* FePd7 (space group I4/mmm), neutral Fe-on-Pd antisite (next to 4 Fe and 8 Pd), 32-atom cell: DFT (r2SCAN) N(E) within ~0.4 eV of EF 0.834 states/eV per atom, spin polarisation in the vicinity of the Fermi level -32.90 %, total magnetic moment per cell 25.44 μB, largest local spin magnetic moment μ_spin 3.565 μB
* Au4InBiSb2 (space group I4/mmm), neutral In-on-Bi antisite, 32-atom cell: DFT (LDA) N(E) within ~0.4 eV of EF 0.460 states/eV per atom
* Ti2PdN (space group P63/mmc, #194), (11-20)-oriented surface, 4.4 Å film: hybrid DFT (HSE06) (remark: doubtful: it includes the strain energy of another functional's geometry) surface energy per unit area 2.1 J m-2
* Zn2STe (space group P3m1, #156), neutral vacancy on the Zn sublattice (V(Zn)) (site 4 of 8), 48-atom cell: PBE0-1/3 (remark: doubtful: the run may have ended in a false, metastable or unconverged electronic or spin state) calculated largest Eg near the Fermi energy 1.593 eV, calculated E_LUMO − E_HOMO 0.000 eV, total magnetic moment per cell 0.000 μB, largest local spin magnetic moment μ_spin 0.028 μB; vs lab value: undoped ZnS0.5Te0.5 (alloy): band gap = 2.36 eV
* LaPdCd (space group P31m, #157), neutral native Pd interstitial (Pd(i)), 27-atom cell: DFT (r2SCAN) largest displacement magnitude among host-lattice atoms 0.600 angstrom
* SrMg4 (space group I4/m), (101) surface, 12.8 Å film: vdW-DF-cx N(E) within ~0.2 eV of EF 0.572 states/eV per atom
* Na2Ga2GeS6 (space group Fdd2, #43), neutral vacancy on the Ga sublattice (V(Ga)), 44-atom cell, from the pure elements: DFT (LDA) (remark: doubtful: it includes the strain energy of another functional's geometry) energy of formation 4.2 eV
* Hf3Ta2C5 (space group C2/m), neutral C vacancy (site 2 of 3), 30-atom cell: hybrid DFT (HSE06) N(E) within ~0.4 eV of EF 0.199 states/eV per atom
* TiTa2W2Mo4 (space group C2/m, #12), (001)-oriented surface, 13.4 Å film: DFT (PBEsol) N(E) within ~0.2 eV of EF 0.665 states/eV per atom
* Ba3Sn2O7 (space group I4/mmm, #139), In-on-Sn substitution (In(Sn)), 1 in 4: DFT (r2SCAN) substitutional energy 2.3 eV
* Ca4IrO6 (space group R-3c, #167), Sn-on-Ir substitution (Sn(Ir)), 1 in 4: DFT (r2SCAN) substitutional energy -2.3 eV
* NbNiSn (space group F-43m), neutral Nb vacancy, 24-atom cell: DFT (r2SCAN) N(E) within ~0.4 eV of EF 0.690 states/eV per atom